Calculated properties

[r2SCAN+rVV10] SiMe4 adsorbed on TiN(111), with a full layer of O in the places of the next N, and H on one O in three, coverage 1.08 per nm², intact (remark: an idealized termination): minimum non-bonding H···H separation, adsorbate to surface = 2.04 Å